Within HSE06, hydrogen interstitial (H_i) in a-In-Ga-Zn-O with In:Ga:Zn = 1:1:4 (mean over samples) (remark: a learned potential made the glass; not checked against measurements; the RPA puts such levels lower in energy) is found to have a +1/-1 charge-state transition level measured downward from the CBM (each charge at its preferred site, non-hydride configurations excluded at -1) of -0.79 eV. Within ωB97M-V/SMD//B3LYP-D4, Si-O hydrolysis of Si(NH<sub>2</sub>)<sub>3</sub>-OSiH<sub>3</sub> (SiON cluster model) by H2O(l) (3 further explicit waters, in pure water, a second alternative to the lowest path found, associative path) (remark: this method missed its lab check) is found to have a Gibbs energy of activation at 25 °C taken as the largest increase from the reactants or any preceding minimum of 82.8 kJ/mol.